DFT results

With r2SCAN+SOC, we obtain for CuZn3Te4 [P-43m] (-1% biaxial strain in the (110) plane) a density of states within about 0.2 eV of the Fermi energy of 0.472 states/eV per atom. With PBEsol, we obtain for LiBeP [F-43m, no. 216] a minimum optical phonon frequency ω_min at the Γ point (imaginary modes negative) of 449.7 cm^-1, a mean high-frequency relative permittivity of 8.270, an orientationally averaged refractive index in the long-wavelength limit of 2.876 and a linear birefringence (e-ray index minus o-ray index) of 0.000. Calculations on BaAlAuGa2 [Imm2, no. 44] with PBEsol yield a bulk modulus B0 of 66 GPa. Calculations on Mg2HgZnTeSe3 [Pmm2, no. 25] with r2SCAN (remark: doubtful) yield a mh* (harmonic average over directions) of 0.327 mₑ. With PBEsol, we obtain for Zn4STe3 [P3m1, no. 156] a computed VBM–CBM gap of 0.41 eV. Calculations on CsLiI2 [P4/nmm, no. 129] with r2SCAN (remark: without LO-TO splitting) yield a top zone-centre optical mode of 321 cm^-1. Calculations on Mg2SnGeP4 [I-4, no. 82] with r2SCAN yield a mh* (harmonic average over directions) of 0.337 mₑ. Calculations on In3Ga2Al2As7 [R3m, no. 160] with r2SCAN (remark: without LO-TO splitting) yield a top zone-centre optical mode of 374 cm^-1.